| compound | symmetry | case | method | remark | enthalpy difference with respect to the P63/m structure [meV per atom] |
|---|---|---|---|---|---|
| Sn3Sb4 | Fd-3m | at 3 GPa | SevenNet-l3i5 (machine-learned potential) | - | 150.4 |
| tin nitride | P6₃/m | at 20 GPa, started as P63 | MACE-MPA-0 (machine-learned potential) | - | -158.9 |
| cubic silicon nitride | - | at 15 GPa | DFT-LDA | doubtful: it includes the strain energy of another functional's geometry | -114.2 |